DFT results

## OH overlayer on Al-terminated D023-ZrAl3(110), supercell area of 1.47 nm²
rev-vdW-DF2 results
remark: the surface itself rearranges; at best metastable in rev-vdW-DF2; may be far too high, as forms that rebuild the surface were set aside
surface work function at 19.0 adsorbates/nm²: 2.33 eV
Bader net charge per adsorbed species (mean) at 19.0/nm²: -0.90 e

## titanium disilicide (TiSi2) (space group Fddd, no. 70), free-standing [100] nanowire (d = 1.57 nm), axes chosen so that a < b < c, 66-atom Ti22Si44 repeat unit
RPBE on rescaled r2SCAN geometries results
remark: this method missed its lab check on elements' work functions; partly reconstructed from the ideal cut
electron work function: 4.17 eV